DFT results

- In3NiCa3Ge2 (space group P-62m): r2SCAN meta-GGA formation energy from the elements -0.57 eV atom⁻¹
- La10Ge3Sb3 (space group P-62m): r2SCAN meta-GGA volume per atom 32.0 Å3/atom
- CeLiKSe3 (space group P21/m): r2SCAN+rVV10 shifted to the HSE06 gap zero-frequency electronic refractive index 2.39, optical dielectric constant 5.71, n at 589 nm 2.99, Δn(λ → ∞) 0.287, birefringence at 589 nm 0.798, threshold energy for direct absorption of 1 per micrometer 2.11 eV
- Al3GaAg4La2 (space group P-4m2): r2SCAN meta-GGA unscreened Drude ħω_p 4.74 eV, minimum Drude plasma frequency over polarization directions 3.79 eV, position of the lowest plasmon resonance 11.66 eV, localised surface plasmon Q factor (−ε1/ε2) for 633 nm light 0.47, solar absorptance of an opaque sample 37 %, luminous transmittance of a 10 nm thick film 33 %
- SnBa4As4 (space group P42/nmc): r2SCAN+rVV10 calculated minimum vertical gap between the valence and conduction bands 0.49 eV, calculated Eg^SOC 0.45 eV
- Cr12Ga2Cu3Se24 (space group I-4m2): HSE06 hybrid DFT calculated bandgap 0.00 eV
- SrPa2S6 (space group P-31m): r2SCAN+rVV10 electric field gradient Vzz at Sr 1.21 ×10²¹ V/m², EFG asymmetry (Sr) 0.00, abs(CQ) for Sr 8.96 MHz, Sr NQR frequency ν_NQR (highest line) 1.49 MHz, electric field gradient Vzz at Pa 10.5 ×10²¹ V/m², EFG asymmetry (Pa) 0.00
- Li2NaBP2O8 (space group P-1): r2SCAN shifted to the HSE06 gap zero-frequency electronic refractive index 1.56, optical dielectric constant 2.42, n at 589 nm 1.57, Δn(λ → ∞) 0.015, birefringence at 589 nm 0.015, constringence 92
- C12H8CuN4S2 (space group C2/c): r2SCAN+rVV10 shifted to the HSE06 gap threshold energy for direct absorption of 1 per micrometer 3.00 eV, calculated absorption edge offset above Eg 0.03 eV, threshold energy for direct absorption of 10 per micrometer 4.64 eV, 589 nm absorption coefficient due to k-conserving transitions 0.00 per μm, maximum theoretical PV efficiency for a 0.5-micrometer-thick absorber (direct absorption only) 3.1 %
- In9Sc2Sr3 (space group Immm): r2SCAN meta-GGA mean imaginary dielectric constant ε₂ due to interband transitions at wavelengths of 800 to 2500 nm 28
- Cr4GaZnS8 (space group F-43m): r2SCAN meta-GGA average Zn Bader charge 0.96 e, average Ga Bader charge 1.26 e, average Cr Bader charge 1.40 e, average S Bader charge -0.98 e
- PtRh2W2 (space group C2/c): r2SCAN meta-GGA unscreened Drude ħω_p 3.60 eV, minimum Drude plasma frequency over polarization directions 3.14 eV, solar absorptance of an opaque sample 36 %, luminous transmittance of a 10 nm thick film 12 %, spectral width of the indefinite-permittivity range 0.00 eV, mean imaginary dielectric constant ε₂ due to interband transitions at wavelengths of 800 to 2500 nm 63
- Fe2GdRaO5 (space group P4/mmm): r2SCAN+U formation energy from the elements -2.52 eV atom⁻¹
- GaBiSr2O6 (space group P21/c): r2SCAN meta-GGA formation energy from the elements -2.19 eV atom⁻¹
- Zn3Pd2Hf2 (space group C2/m): r2SCAN meta-GGA density of states at the Fermi level with spin-orbit coupling 0.42 per eV per atom
- SrNiZnGe2 (space group I-4m2): r2SCAN meta-GGA average Sr Bader charge 1.36 e, average Ni Bader charge -0.26 e, average Zn Bader charge 0.15 e, average Ge Bader charge -0.63 e